Crystal  Symmetry  System  Functional  Result
TiNbWAl  P4mm  (110)-oriented surface, slab thickness = 9.2 Å  PBEsol+DMFT  largest long-lived d-shell local moment in the paramagnetic state 0.155 Bohr magnetons; maximum instantaneous local moment of a d shell 1.771 Bohr magnetons; quasiparticle mass renormalization 1.097
Nb₂PdAl₃  P6₃/mmc  Ti at the Nb position (Ti_Nb), 1 out of 12  DFT-PBEsol  substitution energy 0.12 eV